Calculated properties

Crystal  Space group  System  Method  Remark  Result
monoclinic HfO2  P21/c  scandium–vacancy defect pair (Sc_Hf–V_O), at the O site with 3 Hf neighbors (average distance 2.08 Å), spin moment 1 μB in the 0 charge state and 0 μB in the -1 charge state, with the -1 charge state in a metastable structure  HISS  such values missed their lab check  Eem for electron capture at q = 0 (vertical, if radiative) 0.31 eV; vertical absorption energy for exciting an electron from the defect at charge -1 to the conduction band 2.39 eV
beta-Ga2O3  C2/m  zirconium–vacancy defect pair (Zr_Ga–V_O), on a 6-coordinated Ga (⟨Ga–O⟩ = 2.00 Å) and a 4-coordinated O (⟨O–Ga⟩ = 2.01 Å), M = 1 μB (q = +2) and 0 μB (q = +1), metastable structure at q = +2, +1  DD-r2SCAN  one charge is never the lowest (negative U); the pair isn't bound at some charges; such values missed their lab check  Eem for electron capture at q = +2 (vertical, if radiative) 1.14 eV; vertical absorption energy for exciting an electron from the defect at charge +1 to the conduction band 3.72 eV
3C-CSi  -  cobalt on the silicon site, net magnetization 3 μB (q = 0), 4 μB (q = -1), metastable geometry for q = 0  HISS  the spin is unsure; such values missed their lab check  Eem for electron capture at q = 0 (vertical, if radiative) 1.36 eV; vertical absorption energy for exciting an electron from the defect at charge -1 to the conduction band 1.97 eV; vertical emission energy for radiative capture of a hole by the defect in charge state -1 0.78 eV; vertical photoionization energy for hole emission from charge state 0 1.40 eV
c-Si  -  germanium–platinum defect pair (Ge_Si–Pt_Si), total spin moment of 1 μB in the +1 charge state and 0 μB in the 0 charge state  HISS  the spin is unsure; the pair isn't bound at some charges; such values missed their lab check  Eem for electron capture at q = +1 (vertical, if radiative) 0.73 eV; vertical absorption energy for exciting an electron from the defect at charge 0 to the conduction band 1.10 eV; vertical emission energy for radiative capture of a hole by the defect in charge state 0 0.32 eV; vertical photoionization energy for hole emission from charge state +1 0.69 eV
HfO4Zr  Pc  tungsten–hydrogen defect pair (W_Hf–H_i), net magnetization 1 μB (q = +2), 2 μB (q = +1), metastable geometry for q = +2  hybrid DFT (HSE06)  the pair isn't bound at some charges; the host also self-traps holes; such energies were too low in their lab check  vertical emission energy for radiative capture of a hole by the defect in charge state +1 2.18 eV; vertical photoionization energy for hole emission from charge state +2 3.94 eV
α-GaN  -  manganese–vacancy defect pair (Mn_Ga–V_N), net magnetization 4 μB (q = +1), 5 μB (q = 0), metastable geometry for q = +1  hybrid DFT (HSE06)  such energies were too low in their lab check  Eem for electron capture at q = +1 (vertical, if radiative) 1.60 eV; vertical absorption energy for exciting an electron from the defect at charge 0 to the conduction band 3.00 eV; vertical emission energy for radiative capture of a hole by the defect in charge state 0 0.21 eV; vertical photoionization energy for hole emission from charge state +1 1.61 eV
C  Fd-3m  Be on C's site next to interstitial H, net spin 1 μB at charge 0 and 0 μB at charge -1  DD-r2SCAN  such values missed their lab check  Eem for electron capture at q = 0 (vertical, if radiative) 4.30 eV; vertical absorption energy for exciting an electron from the defect at charge -1 to the conduction band 4.95 eV; vertical emission energy for radiative capture of a hole by the defect in charge state -1 0.64 eV; vertical photoionization energy for hole emission from charge state 0 1.29 eV
α-Al2O3  -  technetium on the aluminum site, total spin moment of 2 μB in the 0 charge state and 1 μB in the -1 charge state  hybrid DFT (HSE06)  such energies were too low in their lab check  Eem for electron capture at q = 0 (vertical, if radiative) 1.58 eV; vertical absorption energy for exciting an electron from the defect at charge -1 to the conduction band 3.73 eV; vertical emission energy for radiative capture of a hole by the defect in charge state -1 4.38 eV; vertical photoionization energy for hole emission from charge state 0 6.53 eV
monoclinic O2Zr  P21/c  carbon on the oxygen site, at the O site with 3 Zr neighbors (average distance 2.09 Å), spin moment 1 μB in the +5 charge state and 0 μB in the +4 charge state, with the +4 charge state in a metastable structure  HISS  it has rearranged away from the named sites; one charge is never the lowest (negative U); the host also self-traps holes; such values missed their lab check  vertical emission energy for radiative capture of a hole by the defect in charge state +4 1.36 eV; vertical photoionization energy for hole emission from charge state +5 5.13 eV
monoclinic GaInO4Zn  P2/m  gallium–vacancy defect pair (Ga_Zn–V_In), ordered-cation cell, In site, coordination number 6 (O), d_avg = 2.19 Å, M = 2 μB (q = +2), M = 1 μB (q = +1)  DFT (r2SCAN)  the same atoms are lower as another defect; one charge would lose its carrier to a band; such energies were too low in their lab check  Eem for electron capture at q = +2 (vertical, if radiative) 1.35 eV; vertical photoionization energy for hole emission from charge state +2 0.44 eV